DFT results

crystal  space group  theory  remark  ΔE_mix vs. Imm2 CdZn2Te3 and Imm2 CdMg2Te3 [meV per atom]
CdMgZnTe3  Cm  optB88-vdW+U  doubtful: it includes the strain energy of another functional's geometry  5.380
Cd2MgZn3Te6  P1  HSE06  doubtful: it includes the strain energy of another functional's geometry  4.196